Calculations on B8CsF2KO12 (space group P321) with r2SCAN shifted to the HSE06 gap yield a direct-transition absorption onset at α = 1 × 10⁴ cm⁻¹ of 8.88 eV, a calculated optical absorption onset relative to Eg of 0.77 eV, a direct-transition absorption onset at α = 10 × 10⁴ cm⁻¹ of 9.18 eV, a 589 nm absorption coefficient due to k-conserving transitions of 0.00 per μm and an ideal PCE at 0.5 μm absorber thickness (direct transitions only) of 0.0 %.